Simulation summary

Au3Ag2 (C2/m, monoclinic), biaxially strained by -1.2% in the (001) plane by DFT (PBEsol) (remark: without LO-TO splitting) → highest zone-center phonon frequency 166 cm-1
CaAu2AgZn2 (P-3m1), -3% biaxial strain in the (0001) plane by HSE06 hybrid DFT (remark: without LO-TO splitting) → highest zone-center phonon frequency 195 cm-1
Ni3In2Bi (P6/mmm, hexagonal) by DFT (PBEsol) → bulk modulus 116 GPa
CdZn4S3Te2 (R3m, rhombohedral) by HISS → bulk modulus 63 GPa
KGaSe2 (I-42d, tetragonal) by DD-RSH-CAM → calculated band gap 3.37 eV
HfTiSi2O8 (I-4m2, tetragonal), cell parameters taken from HfSnSi2O8 by r2SCAN meta-GGA → mean distance to the nearest neighbour 1.713 Å, mean distance from the Ti site to its 8 nearest neighbours 2.156 Å
Ba2OBrI (C2/m, monoclinic) by r²SCAN+D4 → lowest optical phonon at the zone centre (negative if imaginary) 31.00 cm⁻¹, mean electronic relative permittivity 3.087, long-wavelength refractive index (mean over directions) 1.757
L12 TiPt3 (Pm-3m, cubic) by DFT (PBEsol) (remark: without LO-TO splitting) → highest zone-center phonon frequency 177 cm-1
ZrSn2S6 (C2/m) by optB86b-vdW → hole mass (harmonic mean over directions) 0.478 m_e
Sb2GeO5 (Cmc21, orthorhombic) by r2SCAN meta-GGA (remark: without LO-TO splitting) → highest zone-center phonon frequency 910 cm-1
CaLaZn3In (P3m1), on the lattice of BaLaZn3In by MACE-MPA-0 (machine-learned potential) (remark: without LO-TO splitting) → highest zone-center phonon frequency 141 cm-1
In2Al2PAs3 (P3m1) by r2SCAN meta-GGA → density 4.494 g/cm³, mean distance to the nearest neighbour 2.472 Å, lattice constant a 4.119 Å, lattice constant c 13.56 Å, mean distance from the As site to its 4 nearest neighbours 2.541 Å
AlBN2 (Pc, monoclinic), under uniaxial strain of +1.5% in the [001] direction by DD-r²SCANH → calculated band gap 4.70 eV
InSb-IV (Cmcm), +2.4% uniaxial strain along [001] by r²SCAN-L (remark: doubtful) → energy relative to the unstrained cell 1.180 meV/atom
RbF2 (I4/mmm, tetragonal) by r2SCAN meta-GGA → lattice constant a 3.894 Å, lattice constant c 7.396 Å, density 3.657 g/cm³, mean distance to the nearest neighbour 2.217 Å, shortest distance from Rb to its first shell of neighbours 2.714 Å, longest distance from Rb to its first shell of neighbours 2.924 Å
HfTiMo2 (P4/mmm) by HISS+SOC (remark: doubtful: it relaxed to a cell whose proportions differ from the given one's by over 8%) → calculated band gap 0.00 eV